Calculated properties

Zn2PdZr3 (P4/mmm) / HSE06 / volume per atom: 18.5 Å³/atom
WSnS4 (P2/m) / LDA / volume per atom: 19.8 Å³/atom